- Te_S/V_S complex (vacancy on the opposite side of the layer) in free-standing monolayer 2H-MoS2: hybrid DFT (HSE06) (remark: a lower bound, as the guest's own compounds aren't counted; not checked against measurements) uncharged-defect formation energy (Mo-rich, μ_Te from solid Te) 1.21 eV, uncharged-defect formation energy (S-rich, μ_Te from solid Te) 4.13 eV
- V_O near the a-HfO2/a-InGaZnO4 interface, 6.7 Å into the amorphous InGaZnO4 from interface 2, total charge +1, reaction: H in the O vacancy → the vacancy + H on a nearby anion: HISS (remark: one path at one site in one model; a route with other bond changes is lower; not checked against measurements) Ea,fwd 1.82 eV, energy of the transition state relative to the final state 0.99 eV
- the aqueous equilibrium [CeF5(H2O)2]⁻ ⇌ [CeF5(OH)]²⁻ + H2O + H⁺: PBE0-D3(BJ)/SMD//B3LYP-D4 with 12 explicit outer waters (remark: the same calculation in ωB97M-V/SMD missed its lab check; the method's mean absolute error on like measurements is 2.2 log units) −log₁₀ Ka (T = 25 °C) 6.6
- amorphous GaZnO_x (Ga/Zn = 1/1), O atom (bonded to 4 Zn; 3.73 Å from the defect) at an O vacancy holding two H (charge +2; as one H on metal and a hydroxyl; the missing O was bonded to 1 Ga and 2 Zn; nearest metals Ga at 1.7 Å, Zn at 2.1 Å, Zn at 2.1 Å, Zn at 2.9 Å and Zn at 3.8 Å): LAK on r²SCAN geometries (remark: such values missed their lab check; a learned potential made the glass) nuclear quadrupole coupling constant C_Q of ¹⁷O 1.62 MHz
- SiO2 on Si(001), added S atom (bonded to 1 Si at 2.00 Å; 2.7 Å into the amorphous SiO2 from the interface) at a Si dangling bond (backed by three O) with added S (charge -1; 2.9 Å into the amorphous SiO2 from the interface) in a stack: HSE06 ΔSCF (remark: atoms' shifts narrowly missed their lab check; one small model of the interface) S 2p3/2 peak position in binding energy (zero at the Si VBM, one-point experimental calibration) 159.04 eV
- product complex of the gas-phase ligand exchange TiHCpCl2 + SiH4 → TiH2CpCl + SiH3Cl, spin singlet: ωB97X-D3(BJ) scissile Ti–Cl bond distance 4.22 Å, Mayer bond order (MBO) of the Ti–Cl bond cleaved during the reaction 0.05, scissile Si–H bond distance 1.75 Å, Mayer bond order (MBO) of the Si–H bond cleaved during the reaction 0.39, r(Ti–H) for the bond made in the reaction 1.73 Å, Ti-H MBO (bond formed on reaction) 0.54
- dititanium nitride [P42/mnm], Cd at the Ti position (Cd_Ti): DFT (r2SCAN) (remark: not checked against measurements) solution energy of Cd relative to bulk Cd and bulk Ti 4.18 eV
- COOH on CO/Mo(321) at a precoverage of 9.0 CO/nm², surface cell area 1.11 nm²: rev-vdW-DF2 (remark: the layer rearranges into a higher form than its reference, and a lower one may exist; the layer has a lower arrangement that the search missed; the search may have missed a lower arrangement of the layer) nearest-neighbour O_ads–Mo_surf distance 2.16 Å, nearest-neighbour C_ads–Mo_surf distance 2.15 Å, longest O-C bond length in the adsorbate 1.33 Å, O–H bond distance in the adsorbate 1.00 Å